Compound  System  Functional  Remark  Result
pristine TiN(100)  reaction Mo(cht)(CO)3 → Mo(cht)(CO)2* + CO* (and then CO leaves to the gas; Mo(cht)(CO)3 = tricarbonyl(cycloheptatriene)molybdenum) at a full inhibitor layer of ethanol (bound by EtOH → C2H5O* + ½ H2; 6.7 per nm²), in-plane cell area 1.78 nm²  rev-vdW-DF2//r2SCAN+rVV10  not checked against measurements; a higher saddle may lie on the way; from a constrained structure, not a true saddle; its electronic state is in doubt  activation barrier from the adsorbed state 2.49 eV
amorphous HfO2 with 6.7 OH/nm²  reaction O-[C3H9Si]* + ZnEt2 → O-ZnEt* + [C3H9Si]Et (ZnEt2 = diethylzinc) at a full inhibitor layer of (dimethylamino)trimethylsilane (bound by SiMe3(NMe2) + H* → SiC3H9* + C2H7N; 2.5 per nm²), in-plane cell area 1.19 nm²  optB88-vdW//r2SCAN+rVV10  not checked against measurements; one patch of a glass that a learned potential made  apparent barrier (transition state vs. separated reactants) 1.60 eV; activation barrier from the adsorbed state 2.32 eV; final-state energy with products adsorbed, relative to reactants at infinite separation -0.80 eV; reaction energy including product desorption, relative to the separated reactants 0.19 eV
bare tungsten(110)  reaction C11H26NSi* + H2O → C11H27NSi + OH* at a full inhibitor layer of (dimethylamino)dimethyl(octyl)silane (bound by SiMe2(nOct)(NMe2) → SiC11H26N* + CH3*; 1.3 per nm²), surface cell area 1.48 nm², p = 10 Pa  transition-state theory on optB88-vdW//r2SCAN+rVV10  r2SCAN+rVV10 missed its lab check on layers' densities and losses; crowded by its periodic images; the products lie above the transition state; with estimated vibrations  kB T² d ln k/dT for the reaction from the adsorbed state at 250 °C 0.36 eV; log10 of the surface reaction rate constant relative to the adsorbed state, k in s⁻¹, T = 250 °C 9.6; log10 of the reactive sticking coefficient at 250 °C -10.6
bare ruthenium(0001)  reaction Hf(NEtMe)4 → C12H31HfN4* + H* (by C-H scission; Hf(NEtMe)4 = tetrakis(ethylmethylamido)hafnium) at a full inhibitor layer of pyridine (bound by pyridine → pyridine*; 2.5 per nm²), in-plane cell area 1.57 nm²  r2SCAN+rVV10  not checked against measurements; the inhibitors move aside, over an unknown barrier  activation barrier from the adsorbed state 1.12 eV
methylated amorphous SiO2 with 2.8 Si-CH3/nm² and 1.4 OH/nm² (model of SiOCH)  reaction [C9H17N2]* + Ru(tmm)(CO)3 → [C9H17N2]Ru(tmm)(CO)2* + CO (Ru(tmm)(CO)3 = tricarbonyl(trimethylenemethane)ruthenium) at a full inhibitor layer of 1,3-diisopropylimidazol-2-ylidene (bound by IiPr + H* → C9H17N2*; 0.7 per nm²), surface cell area 1.45 nm², p = 10 Pa  transition-state theory on optB88-vdW//r2SCAN+rVV10  not checked against measurements; a higher saddle may lie on the way; a product has no bond to the surface, and might desorb; an upper limit; from a constrained structure, not a true saddle; one patch of a glass that a learned potential made; the slab may have a lower form; with estimated vibrations  log10 of the reverse rate constant in s⁻¹ at 250 °C 7.0